Calculated properties

NZP-type SrTi4(PO4)6 was studied in r²SCAN, where its maximum phonon frequency equals 1236 cm⁻¹, its highest long-wavelength LO phonon frequency ωLO equals 1236 cm⁻¹, its phonon band centre equals 499 cm⁻¹, its Debye temperature from the mean phonon frequency equals 957 K, its largest gap in the vibrational density of states (VDOS) equals 296 cm⁻¹ and its zero-point energy equals 92.7 meV/atom.

InHf3F15 (R-3c, #167) was studied in r²SCAN, where its maximum phonon frequency equals 648 cm⁻¹, its phonon band centre equals 293 cm⁻¹, its Debye temperature from the mean phonon frequency equals 562 K, its largest gap in the vibrational density of states (VDOS) equals 29 cm⁻¹, its zero-point energy equals 54.5 meV/atom and its specific heat at constant volume at 298 K equals 0.420 kJ/(kg K).

Within r²SCAN, NiPt3 (P4/mmm, #123) is found to have a maximum phonon frequency of 247 cm⁻¹, a phonon band centre of 139 cm⁻¹, a Debye temperature from the mean phonon frequency of 268 K, a largest gap in the vibrational density of states (VDOS) of 0 cm⁻¹, a zero-point energy of 25.9 meV/atom and a specific heat at constant volume at 298 K of 0.148 kJ/(kg K).

Within r²SCAN, B2 YMg (Pm-3m, #221) is found to have a maximum phonon frequency of 229 cm⁻¹, a phonon band centre of 150 cm⁻¹, a Debye temperature from the mean phonon frequency of 288 K, a largest gap in the vibrational density of states (VDOS) of 45 cm⁻¹, a zero-point energy of 27.9 meV/atom and a specific heat at constant volume at 298 K of 0.419 kJ/(kg K).

MnC4H4O4·4H2O (P-1, #2) was studied in r2SCAN+U+rVV10, where its maximum phonon frequency equals 3536 cm⁻¹, its highest long-wavelength LO phonon frequency ωLO equals 3536 cm⁻¹, its phonon band centre equals 1096 cm⁻¹, its Debye temperature from the mean phonon frequency equals 2103 K, its largest gap in the vibrational density of states (VDOS) equals 1273 cm⁻¹ and its zero-point energy equals 203.8 meV/atom.

SiO2 (I-42d) was studied in r²SCAN, where its maximum phonon frequency equals 1237 cm⁻¹, its highest long-wavelength LO phonon frequency ωLO equals 1237 cm⁻¹, its phonon band centre equals 568 cm⁻¹, its Debye temperature from the mean phonon frequency equals 1089 K, its largest gap in the vibrational density of states (VDOS) equals 247 cm⁻¹ and its zero-point energy equals 105.6 meV/atom. In experiments on SiO2 (amorphous), the Debye temperature is 491 K (298 K, from elastic constants, from room-temperature elastic data).

cubic Cu3B7O13Br was studied in r²SCAN, where its maximum phonon frequency equals 1277 cm⁻¹, its phonon band centre equals 608 cm⁻¹, its Debye temperature from the mean phonon frequency equals 1167 K, its largest gap in the vibrational density of states (VDOS) equals 15 cm⁻¹, its zero-point energy equals 113.1 meV/atom and its specific heat at constant volume at 298 K equals 0.589 kJ/(kg K).

vysotskite (palladium monosulfide) was studied in r²SCAN (remark: may be too low, without LO-TO splitting), where its maximum phonon frequency equals 387 cm⁻¹.

Within r2SCAN+U, Na3Ca2WO6 (C2/m) is found to have a maximum phonon frequency of 708 cm⁻¹, a phonon band centre of 311 cm⁻¹, a Debye temperature from the mean phonon frequency of 597 K, a largest gap in the vibrational density of states (VDOS) of 16 cm⁻¹, a zero-point energy of 57.9 meV/atom and a specific heat at constant volume at 298 K of 0.569 kJ/(kg K).

Within r²SCAN, NiCr2S4 (C2/m, #12) is found to have a maximum phonon frequency of 392 cm⁻¹, a highest long-wavelength LO phonon frequency ωLO of 385 cm⁻¹, a phonon band centre of 243 cm⁻¹, a Debye temperature from the mean phonon frequency of 467 K, a largest gap in the vibrational density of states (VDOS) of 0 cm⁻¹ and a zero-point energy of 45.3 meV/atom.

Within r²SCAN, Y2ScInS6 (R3, #146) is found to have a maximum phonon frequency of 363 cm⁻¹, a highest long-wavelength LO phonon frequency ωLO of 363 cm⁻¹, a phonon band centre of 194 cm⁻¹, a Debye temperature from the mean phonon frequency of 373 K, a largest gap in the vibrational density of states (VDOS) of 0 cm⁻¹ and a zero-point energy of 36.1 meV/atom.

LiLa4CuO8 (Cmmm, #65) was studied in r²SCAN, where its maximum phonon frequency equals 742 cm⁻¹, its highest long-wavelength LO phonon frequency ωLO equals 733 cm⁻¹, its phonon band centre equals 290 cm⁻¹, its Debye temperature from the mean phonon frequency equals 556 K, its largest gap in the vibrational density of states (VDOS) equals 0 cm⁻¹ and its zero-point energy equals 53.9 meV/atom.

Within r²SCAN, Sr3La4O9 (R3) is found to have a maximum phonon frequency of 599 cm⁻¹, a highest long-wavelength LO phonon frequency ωLO of 599 cm⁻¹, a phonon band centre of 229 cm⁻¹, a Debye temperature from the mean phonon frequency of 439 K, a largest gap in the vibrational density of states (VDOS) of 13 cm⁻¹ and a zero-point energy of 42.5 meV/atom.

Within r²SCAN, LaCO (C2/m, #12) is found to have a maximum phonon frequency of 1923 cm⁻¹, a phonon band centre of 338 cm⁻¹, a Debye temperature from the mean phonon frequency of 649 K, a largest gap in the vibrational density of states (VDOS) of 1395 cm⁻¹, a zero-point energy of 62.9 meV/atom and a specific heat at constant volume at 298 K of 0.371 kJ/(kg K).

AuScS2 (R-3m) was studied in r²SCAN, where its maximum phonon frequency equals 429 cm⁻¹, its highest long-wavelength LO phonon frequency ωLO equals 424 cm⁻¹, its phonon band centre equals 202 cm⁻¹, its Debye temperature from the mean phonon frequency equals 387 K, its largest gap in the vibrational density of states (VDOS) equals 27 cm⁻¹ and its zero-point energy equals 37.5 meV/atom.

Within r²SCAN, D1a WNi4 is found to have a maximum phonon frequency of 286 cm⁻¹, a phonon band centre of 198 cm⁻¹, a Debye temperature from the mean phonon frequency of 379 K, a largest gap in the vibrational density of states (VDOS) of 0 cm⁻¹, a zero-point energy of 36.8 meV/atom and a specific heat at constant volume at 298 K of 0.275 kJ/(kg K).